First-principles data

AlN, Re-on-Al substitution (Re_{Al}), charge 0, atom: Al with 4 N at 1.89 to 1.95 Å, 4.5 Å from the defect by r2SCAN ΔSCF (remark: such values missed their lab check, which had only other elements) => Al 2p core-electron binding energy shift (ΔCEBE) relative to the pristine lattice 0.27 eV, Al 2p BE shift due to initial-state effects, relative to the perfect lattice 0.33 eV, final-state contribution to the Al 2p core-level shift relative to the perfect crystal -0.06 eV
gas-phase dissociation HfCl(NMe2) → HfCl + NMe2 by CCSD(T)//ωB97X-D3(BJ) (remark: not checked against measurements; the spin-orbit correction may lower a closed shell slightly too much) => bond strength (BDE, 0 K) 4.18 eV
corundum-type Ga2O3, As-on-Ga substitution (As_{Ga}), charge +2, no free-carrier scattering, 1e20 defects/cm³, averaged over directions by HSE06 (partly with r2SCAN force constants) + T-matrix and Boltzmann transport (remark: the same calculation in r2SCAN missed its lab check on dopants that give free carriers; the defect's scattering is probably a little low) => 300 K lattice thermal conductivity with phonon MFPs boundary-limited to 20 nm 5.37 W m⁻¹ K⁻¹, 300 K lattice thermal conductivity with phonon MFPs boundary-limited to 100 nm 8.09 W m⁻¹ K⁻¹, 300 K lattice thermal conductivity with phonon MFPs boundary-limited to 1000 nm 11.7 W m⁻¹ K⁻¹
reaction Ru(EtCp)* → Ru(cyclo[C(CHCH3)CHCHCHCH])* + H* on Al-terminated RuAl(100) by optB88-vdW//rev-vdW-DF2 (remark: the same calculation in rev-vdW-DF2 missed its lab check) => activation energy from the adsorbed reactant 1.18 eV
surface reaction MoCl4* + Al* ⟶ MoCl3* + AlCl* on the Mo(110) slab by RPBE//rev-vdW-DF2 (remark: this method puts whole depositions too far uphill) => ΔE_rxn (species adsorbed separately) -0.05 eV
gas-phase reaction Si(NMe2)3(acac) → Si(NMe2)2(acac) + NMe2, acac: acetylacetonato by a collision-limit estimate on r2SCAN-D4//PBE0-D3(BJ) (remark: not checked against measurements) => upper bound on log10(k∞/s⁻¹) at 200 °C 0.7, upper bound on log10(k∞/s⁻¹) at 300 °C 3.9, upper bound on log10(k∞/s⁻¹) at 400 °C 6.3
rutile TiO2 with 2 Al for Ti and 1 O vacancy in 8 formula units, lowest arrangement found, (001) film at +2% biaxial strain, space group Cm, the ideal rutile cell's axes a ≤ b, single domain at 0 K and fixed strain by PBEsol (remark: the same calculation in r2SCAN+rVV10 missed its lab check; the cell is polar, so this may be a frozen ferroelectric's response; undoped rutile TiO2 comes out much too soft) => smallest eigenvalue of the static dielectric tensor 22.8, intermediate principal component of the diagonalized static dielectric tensor 34.5, highest principal value of the static permittivity tensor 87.9
amorphous ternary oxide containing indium and zinc in a mole ratio of 1 to 1, Zn atom (bonded to 4 O at 1.91 to 2.06 Å), defect-free, quenched sample 2 by HSE06 on r2SCAN geometries (remark: such values missed their lab check; a learned potential made the glass) => electric quadrupole interaction constant C_Q(⁶⁷Zn) -13.2 MHz